Task: estimate the r2SCAN result for BaYZn4 [P6/mmm].
Answer: nearest neighbours (Zn–Zn) 2.64 Å, nearest neighbours (Y–Zn) 3.01 Å and nearest neighbours (Ba–Zn) 3.64 Å

Q: What does r2SCAN give for ScAl [P4/mmm]?
A: The nearest neighbours (Sc–Al) is 2.99 Å.

Task: estimate the r2SCAN result for intermetallic CaLaPtAu [Amm2].
Answer: nearest neighbours (Pt–Au) 2.96 Å, nearest neighbours (La–Pt) 3.04 Å and nearest neighbours (Ca–Au) 3.06 Å

Q: What does r2SCAN give for intermetallic Cu<sub>6</sub>ZnIn [Pmm2]?
A: The nearest neighbours (Cu–Cu) is 2.52 Å, the nearest neighbours (Cu–Zn) is 2.58 Å and the nearest neighbours (Cu–In) is 2.66 Å.

Task: estimate the r2SCAN+rVV10 result for Rb<sub>2</sub>NpCl<sub>4</sub>F<sub>2</sub> [C2/m].
Answer: nearest neighbours (Np–F) 2.09 Å, nearest neighbours (Np–Cl) 2.65 Å and nearest neighbours (Rb–F) 2.82 Å

Q: What does r2SCAN give for EuBiV2O8 [I-4m2]?
A: The nearest neighbours (V–O) is 1.71 Å, the nearest neighbours (Eu–O) is 2.38 Å and the nearest neighbours (Bi–O) is 2.39 Å.

Task: estimate the r2SCAN result for the strontium copper zinc germanide Sr<sub>2</sub>CuZn<sub>3</sub>Ge<sub>4</sub> [P-4m2].
Answer: nearest neighbours (Zn–Ge) 2.49 Å, nearest neighbours (Cu–Ge) 2.55 Å and nearest neighbours (Sr–Ge) 3.29 Å

Q: What does r2SCAN+rVV10 give for ordered Cs<sub>0.5</sub>Rb<sub>1.5</sub>InI<sub>3</sub> [C2/m]?
A: The nearest neighbours (In–I) is 3.46 Å, the nearest neighbours (Rb–I) is 3.54 Å and the nearest neighbours (Cs–I) is 3.71 Å.

Q: What does r2SCAN give for Sc<sub>8</sub>AsP<sub>3</sub>Te<sub>3</sub> [R-3m]?
A: The nearest neighbours (Sc–P) is 2.60 Å, the nearest neighbours (Sc–As) is 2.69 Å and the nearest neighbours (Sc–Te) is 2.95 Å.

Q: What does r2SCAN+U give for the gadolinium cobalt oxide Gd<sub>5</sub>Co<sub>2</sub>O<sub>12</sub> [P1]?
A: The nearest neighbours (Co–O) is 1.80 Å and the nearest neighbours (Gd–O) is 2.29 Å.

Q: What does r2SCAN give for Ti6Zn5Sn [Cmmm]?
A: The nearest neighbours (Zn–Zn) is 2.70 Å, the nearest neighbours (Ti–Zn) is 2.75 Å and the nearest neighbours (Zn–Sn) is 2.88 Å.

Task: estimate the r2SCAN result for Ba<sub>3</sub>BeON<sub>2</sub> [P4/mmm].
Answer: nearest neighbours (Be–N) 1.55 Å, nearest neighbours (Ba–O) 2.60 Å and nearest neighbours (Ba–N) 2.86 Å